Simulation summary

Task: estimate the DFT-PBEsol result for NaHgSbS4 (I-4).
Answer: lowest optical phonon at the zone centre (negative if imaginary) 33.13 cm⁻¹, mean electronic relative permittivity 5.241, long-wavelength refractive index (mean over directions) 2.289 and birefringence (extraordinary less ordinary index) 0.035

Q: What does DFT-PBEsol give for TaMo₂N (Cmmm)?
A: The volume is 13.6 Å³/atom.

Q: What does r²SCAN+SOC give for Hf₂RuZn (P4/mmm)?
A: The density of states within about 0.4 eV of the Fermi level is 0.393 states/eV per atom.

Q: What does DFT-r2SCAN give for WMoSi₃C₅ (R3m)?
A: The volume is 11.4 Å³/atom.

Q: What does DFT-HSE06 give for CdIrNiPb (F4̄3m) (remark: without LO-TO splitting)?
A: The top optical phonon is 154 cm-1.

Task: estimate the HSEsol result for TaNi₅ (F4̄3m).
Answer: volume 11.2 Å³/atom

Task: estimate the DFT-HSE06 result for Ag₂Ga₂TeS₃ (C2).
Answer: energy of mixing from AgGaS2 and AgGaTe2 in the I-42d structure 26.03 meV/atom

Task: estimate the DFT-HSE06 result for NaICl₂ (P6₃/mmc) (remark: without LO-TO splitting).
Answer: top optical phonon 292 cm-1

Task: estimate the MS1 result for Hf₃TaC₄ (P4/mmm).
Answer: density of states within about 0.2 eV of the Fermi level 0.181 states/eV per atom

Task: estimate the DFT-PBEsol result for CsRbNa₂S₂ (P4mm).
Answer: bulk modulus 24 GPa

Task: estimate the WC result for Fe₃Al₂Si (P3̄m1).
Answer: net moment 0.16 μB/atom

Q: What does DFT (LDA) give for ScGaAl₂N₄ (P3m1)?
A: The energy of formation is -1.49 eV/atom.